Computed values

## NaBaTiBiO6 (space group F-43m)
MACE-MPA-0 (machine-learned potential) results
Hill shear modulus: 74.21 GPa
Young's modulus (Voigt–Reuss–Hill average): 186.3 GPa
elastic stiffness coefficient c11: 247.8 GPa
elastic stiffness coefficient c12: 66.16 GPa
elastic stiffness coefficient c44: 64.81 GPa
Hill-averaged Poisson ratio: 0.255

## Pb3 S2 Sn3 Te4 (space group Pm)
MACE-MPA-0 (machine-learned potential) results
Hill shear modulus: 13.28 GPa
Young's modulus (Voigt–Reuss–Hill average): 34.87 GPa
Hill-averaged Poisson ratio: 0.313
longitudinal sound velocity v_l (polycrystalline): 2.691 km/s
shear sound speed (polycrystalline): 1.404 km/s
Debye temperature Θ_D from the average sound velocity: 147.5 K

## F6 Rb1 U1 (space group R-3)
DFT (PBEsol) results
Hill shear modulus: 7.54 GPa
Young's modulus (Voigt–Reuss–Hill average): 18.92 GPa
elastic stiffness coefficient c11: 31.94 GPa
elastic stiffness coefficient c12: 9.99 GPa
elastic stiffness coefficient c13: 2.73 GPa
elastic stiffness coefficient c33: 23.87 GPa

## Cd1 Cl4 Ge1 (space group C2/m)
rev-vdW-DF2 results
Hill shear modulus: 10.22 GPa
Young's modulus (Voigt–Reuss–Hill average): 26.34 GPa
Hill-averaged Poisson ratio: 0.289

## C4H5NO4S (space group P-1)
rVV10 results
Hill shear modulus: 5.42 GPa
Young's modulus (Voigt–Reuss–Hill average): 14.40 GPa
Hill-averaged Poisson ratio: 0.328

## C2 Ge5 Pb3 Si4 (space group R3m)
PET-OMAD-S (machine-learned potential) results
Hill shear modulus: 19.40 GPa
Young's modulus (Voigt–Reuss–Hill average): 53.08 GPa
elastic stiffness coefficient c11: 87.41 GPa
elastic stiffness coefficient c12: 48.23 GPa
elastic stiffness coefficient c13: 57.28 GPa
elastic stiffness coefficient c33: 109.8 GPa

## Co2 In1 Ni1 (space group P4/mmm)
MACE-MPA-0 (machine-learned potential) results
remark: doubtful: it relaxed to a cell whose proportions differ from the given one's by over 8%
Hill shear modulus: 61.49 GPa
Young's modulus (Voigt–Reuss–Hill average): 163.0 GPa
elastic stiffness coefficient c11: 199.1 GPa
elastic stiffness coefficient c12: 150.3 GPa
elastic stiffness coefficient c13: 125.9 GPa
elastic stiffness coefficient c33: 198.6 GPa

## ScGa2YN4 (space group Pmm2)
DFT (PBEsol) results
Hill shear modulus: 41.79 GPa
Young's modulus (Voigt–Reuss–Hill average): 114.6 GPa
Hill-averaged Poisson ratio: 0.371
longitudinal sound velocity v_l (polycrystalline): 6.367 km/s
shear sound speed (polycrystalline): 2.881 km/s

## Gd2Ag2In (space group P4/mbm)
PET-OMat-S (machine-learned potential) results
Hill shear modulus: 19.75 GPa
Young's modulus (Voigt–Reuss–Hill average): 53.18 GPa
elastic stiffness coefficient c11: 73.94 GPa
elastic stiffness coefficient c12: 48.34 GPa
elastic stiffness coefficient c13: 50.48 GPa
elastic stiffness coefficient c33: 72.01 GPa

## Lu1 Mn1 Rh2 (space group Pmmm)
PET-OMat-S (machine-learned potential) results
Hill shear modulus: 62.28 GPa
Young's modulus (Voigt–Reuss–Hill average): 161.7 GPa
frequency of the highest optical mode at Γ in the computed cell: 195.7 cm-1
Hill-averaged Poisson ratio: 0.298
longitudinal sound velocity v_l (polycrystalline): 4.415 km/s
shear sound speed (polycrystalline): 2.370 km/s

## TiCr2AlC2 (space group P63/mmc)
MACE-MPA-0 (machine-learned potential) results
Hill shear modulus: 137.3 GPa
Young's modulus (Voigt–Reuss–Hill average): 338.2 GPa
elastic stiffness coefficient c11: 408.4 GPa
elastic stiffness coefficient c12: 104.2 GPa
elastic stiffness coefficient c13: 137.5 GPa
elastic stiffness coefficient c33: 319.8 GPa
measured: shear modulus 133 GPa (ceramic), Young's modulus 315 GPa (ceramic)

## Co1 Ni2 Si4 Zr1 (space group Pmm2)
PET-OMat-S (machine-learned potential) results
remark: doubtful: it relaxed to a cell whose proportions differ from the given one's by over 8%
Hill shear modulus: 52.44 GPa
Young's modulus (Voigt–Reuss–Hill average): 141.4 GPa
Hill-averaged Poisson ratio: 0.348
longitudinal sound velocity v_l (polycrystalline): 6.110 km/s
shear sound speed (polycrystalline): 2.948 km/s
Debye temperature Θ_D from the average sound velocity: 418.9 K